DFT results

With PBEsol, we obtain for the band of the Si-O stretch of OH bonded to Si (the higher in wavenumber of 2 such; one mode per cell) at the reacting site after the step O-H* + O-Hf(OH)3* → (O)2Hf(OH)2* + H2O (earlier: HfCl4 binds at O-H and loses Cl as HCl, then H2O replaces the grafted group's Cl with OH, releasing HCl (three times)) on amorphous SiO2 surface with 4.1 OH groups per nm² (1.5 nm² per periodic cell) (remark: not checked against measurements; one small patch, and a learned potential made the glass; the product may have lower forms; rough, from few k-points) an infrared intensity per cell, sum of the two in-plane polarizations of 81 km/mol.